Simulation summary

Q: What does GGA-PBE give for TaNb2CN2 (space group P-6m2, hexagonal)?
A: The DOS within ~0.2 eV of E_F is 0.412 states/eV per atom.

Task: estimate the r²SCAN result for the hafnium vanadium nitride HfV2N3 (space group P-3m1, trigonal).
Answer: DOS within ~0.2 eV of E_F 0.737 states/eV per atom